{"formula": "ScMnCu4", "sg": "F-43m", "xc": "LDA", "maximum local moment m_max [μ_B]": 3.54, "magnetization [T]": 0.62, "absolute spin polarisation at the Fermi level [%]": 43, "energy change from FM to the most stable non-FM ordering [meV per magnetic atom]": 7}